First-principles data

CH3CH2C(O)CHCHCHCH* on Ru(0001) was studied in rev-vdW-DF2, where its shortest C-Ru distance (adsorbate C, surface Ru) equals 2.06 Å, its shortest H-Ru distance (adsorbate H, surface Ru) equals 1.96 Å, its shortest O-Ru distance (adsorbate O, surface Ru) equals 2.07 Å, its longest C–C bond in the adsorbed species equals 1.53 Å, its internal C-H bond length of the adsorbate equals 1.15 Å and its internal C-O bond length of the adsorbate equals 1.31 Å.